DFT results

Q: What does DFT (PBE) give for CsScSn₂S₆ (P3̄1m, no. 162)?
A: The ρ_calc is 3.19 g/cm^3, the E_compound − E_competing phases is -25 meV atom⁻¹ and the cohesion energy is 3.93 eV per atom.